At the r2SCAN shifted to the HSE06 gap level, MgNb2O6 (C2/m) shows a principal refractive index at 589 nm (axis inclined 3° to c) of 1.99, an index of refraction along b at a wavelength of 589 nm of 2.05 and a refractive index at 589 nm nearly normal to the bc plane of 2.21.